Simulation summary

manganese cobalt fluoride MnCoF$_4$ in Cmm2, No. 35, neutral V$_\text{Mn}$, 24-atom cell / DFT-PBE (remark: doubtful: the moment doesn't fit the electron count, so bands are partly filled on this k-mesh) / total magnetization of the cell 3.945 μ_B / largest on-site spin moment 4.341 μ_B
stishovite (SiO2) in P42/mnm, N substituting for O, 25% N / DFT (LDA) (remark: doubtful: the moment doesn't fit the electron count, so bands are partly filled on this k-mesh) / total magnetization of the cell 0.855 μ_B / largest on-site spin moment 0.665 μ_B
K4ICl3 in Pm-3m, neutral K vacancy (next to 6 Cl), 32-atom cell / PW91 (remark: doubtful) / total magnetization of the cell 0.253 μ_B / largest on-site spin moment 0.034 μ_B
lithium indium tin oxide LiInSnO$_4$ in Pmc2$_1$, No. 26, neutral V$_\text{Li}$, 28-atom cell / DFT-PBEsol / total magnetization of the cell 0.999 μ_B / largest on-site spin moment 0.413 μ_B
KNbO3 in Amm2, neutral Nb vacancy, 30-atom cell / DFT-PBEsol (remark: doubtful: it relaxed to a cell whose proportions differ from the given one's by over 8%) / total magnetization of the cell 1 μ_B / largest on-site spin moment 0.301 μ_B
ScAlN2 in P4/mmm, neutral Al vacancy, 32-atom cell / DFT-r2SCAN (remark: doubtful) / total magnetization of the cell 1.061 μ_B
O4 Si1 Ti1 in Cmmm, No. 65, F$_\text{O}$ (next to 1 Si and 2 Ti), 25% F / DFT-PBE (remark: doubtful) / total magnetization of the cell 0.400 μ_B / largest on-site spin moment 0.279 μ_B
yttrium niobium oxide YNbO$_4$ in P2/c, No. 13, Ca$_\text{Y}$, 1 in 4 / DFT-r2SCAN / total magnetization of the cell 0.996 μ_B / largest on-site spin moment 0.072 μ_B